Computed values

[PBEsol ΔSCF on r2SCAN+rVV10 geometries] clean NiSi(010) surface (indexed in Pnma with b as the shortest axis), surface Ni atom (bonded to 4 Si, and to C and Al of the adsorbate; 0.3 Å above the adsorbate-free surface's top heavy atom) beside intact adsorbed AlMe3, coverage 0.89 per nm² (remark: its lab check passed, but had no case like this; the thin slab distorts; the surface is metastable, as it has a lower form; its calibration, in a metal, may not carry over; at best metastable, as a reacted form is lower): core-level Ni 2p3/2 binding energy (from the Fermi level, calibrated to one measured line) = 853.16 eV
[r2SCAN ΔSCF on r2SCAN+rVV10 geometries] clean (110) surface of NiAl, surface Ni atom (bonded to 6 Al and 4 Ni, and to C of the adsorbate; 0.1 Å below the adsorbate-free surface's top heavy atom; one of 2 alike) beside reacted hexafluorobutadiene (split into 2 × F (on Al) and C4F4 (on Al and Ni)), coverage 1.08 per nm² (remark: its lab check passed, but had no case like this; other products may be lower): core-level Ni 2p3/2 binding energy (from the Fermi level, calibrated to one measured line) = 852.80 eV, core-level Ni 2p3/2 binding-energy shift (relative to the substrate's own line) = -0.07 eV, initial-state part of the Ni 2p3/2 shift (relative to the substrate's own line) = 0.07 eV, final-state (screening) part of the Ni 2p3/2 shift (relative to the substrate's own line) = -0.14 eV